KAgHgS$_2$ (C2/m), (010) plane strained biaxially by +3%, remaining dimensions unchanged; evGW@r2SCAN; calculated band gap 1.11 eV
Cr2GaC MAX phase (P63/mmc), +3% uniaxial strain along [0001], other dimensions held; TM; calculated band gap 0.00 eV [measured: unstrained Cr2GaC (Cr2AlC type, P63/mmc): band gap 0 eV (a metal, no gap)]